Q: What does LAK on r2SCAN geometries give for a Zn atom (bonded to 4 O; 3.54 Å from the defect) at interstitial H (charge +1; as a hydroxyl; nearest metals Zn at 2.4 Å, Zn at 2.4 Å, Zn at 2.5 Å, Zn at 2.6 Å and In at 2.8 Å) in In-Zn-O in the amorphous phase (In:Zn at. ratio 1:2) (remark: such values missed their lab check; a learned potential made the glass)?
A: The ⁶⁷Zn NMR quadrupolar coupling parameter C_Q is 25.6 MHz.

Task: estimate the r²SCAN result for an extra W atom in amorphous HfO2 (charge +3, mean over cells' lowest sites) (remark: this method missed its lab check; a learned potential made the glass).
Answer: shortest interatomic distance from W 1.94 Å

Q: What does r²SCAN give for a Ga atom (bonded to 4 O; 1.86 Å from the defect) at an O vacancy (charge +2; the missing O was bonded to 3 Ga; nearest metals Ga at 1.9 Å, Ga at 2.8 Å, Ga at 2.9 Å, Ga at 3.1 Å and Ga at 3.6 Å) in Ga-Zn-O in the amorphous phase (Ga:Zn at. ratio 5:1) (remark: such values missed their lab check; a learned potential made the glass; includes a lasting rearrangement of the glass)?
A: The ⁷¹Ga quadrupole coupling C_Q (eQV_zz/h) is 22.3 MHz and the electric field gradient asymmetry parameter is 0.25.

Q: What does a mean-field microkinetic model on r2SCAN+rVV10//rev-vdW-DF2 (worse than guessing on published processes) give for thermal ALD of W on W(110) from WH2Cp2, then O2, then H2 (doses: 10 Pa for 2 s then 100 Pa for 10 s then 100 Pa for 10 s, with 5 s purges) (remark: this model missed its lab check; the precursor already loosens a ligand as it lands; the model has no sink for the precursor's carbon, so any that stays limits growth; no sign that the precursor is stable; saturation is unsure, as dense layers rebuild the surface)?
A: The upper temperature limit of the ALD window (scanned from 50 to 400 °C) is 400 °C.

Q: What does r2SCAN on r2SCAN+rVV10 geometries give for an unsupported 6-cation-layer Hf0.5Zr0.5O2 (001) slab cleaved from the antipolar Pbca phase (indexed on a 10.0 × 5.2 × 5.1 Å cell, Hf and Zr in alternate planes, bare, doped with 1 La for Hf and 1 interstitial H per 53 Å² cell, dopants in the middle layers) (remark: not checked against measurements; includes a rearrangement of a face)?
A: The dopant solution energy (H2O and hexagonal La2O3 consumed, monoclinic HfO2 formed) is 0.441 eV per La and the size of the change in the vacuum-level discontinuity caused by doping is 0.18 eV.

Q: What does HSE06 give for hafnium incorporated on the germanium sublattice complexed with nitrogen incorporated on the oxygen sublattice in alpha-quartz germanium oxide [P3_121] (lowest-energy configuration for each charge state) (remark: the supercell may bias an open shell's anisotropy; not checked against measurements)?
A: The formation energy relative to the unstrained crystal at -1.5% hydrostatic volume strain, charge +1, Fermi energy at the valence band edge is 43 meV, the formation energy relative to the unstrained crystal at +1.5% hydrostatic volume strain, charge +1, Fermi energy at the valence band edge is -43 meV, the E_form(ε_biax = -2%) − E_form(ε_biax = 0), (001) plane, q = +1, E_F = E_V is 107 meV, the E_form(ε_biax = +2%) − E_form(ε_biax = 0), (001) plane, q = +1, E_F = E_V is -90 meV, the change in defect formation energy at -1% strain under uniaxial stress along [100] for charge state +1, most favorable orientation, Fermi level at the VBM is -42 meV and the change in defect formation energy at +1% strain under uniaxial stress along [100] for charge state +1, most favorable orientation, Fermi level at the VBM is -72 meV.

Q: What does r2SCAN+rVV10 on r2SCAN geometries give for the recoil ejection of HfF from the surface of fluorinated monoclinic HfO2(-111), with 18.3 F per nm², then modified (O replaced by 2 F: 2.3 per nm²) (outward-normal kick to the whole HfF group, 4 Hf-F and 1 Hf-O bonds to the surface, Hf 2.01 Å below the highest atom, 1.31 nm² cell, 0 K) (remark: not checked against measurements)?
A: The frozen-geometry removal energy E_rem of neutral HfF is 21.05 eV.

Task: estimate the r2SCAN+rVV10//rev-vdW-DF2 result for the reaction SiH2I2* → SiHI2* + H* on Si-terminated C54-TiSi2(111) precovered with 3.9 (Cp) per nm² (1.82 nm² cell) (remark: the same calculation in rev-vdW-DF2 missed its lab check on clean surfaces' barriers; an adsorbed state may be short-lived; it may split as it lands; the layer has a lower arrangement that the search missed; the layer rearranges into a higher form than its reference, and a lower one may exist; only an estimate, as no saddle converged).
Answer: activation energy (E_a) relative to the adsorbed reactant state 1.21 eV